Calculated properties

PBE run on Eu1 Mn1 O2 (space group R-3m) (remark: not the ground state) finished: cell parameter a = 3.422 Å, length of lattice vector c = 16.06 Å, crystallographic density D_x = 7.309 g/cm^3, avg. NN distance r_NN = 2.351 Å, minimum atomic pair distance r_min = 2.313 Å